Computed values

## CaSnS3 in Pnma, #62
DFT (r2SCAN) results
electron band mass: 0.59 m_e

## Ca2Cr2O7 in P-1, #2
r²SCAN+U shifted to the HSE06 gap results
calculated absorption onset energy minus bandgap: 0.13 eV
direct absorption onset at α = 10 μm⁻¹: 2.03 eV
direct-transition absorption coefficient α(589 nm): 11 per μm
photovoltaic efficiency limit of a 0.5 μm film from direct optical transitions: 20.7 %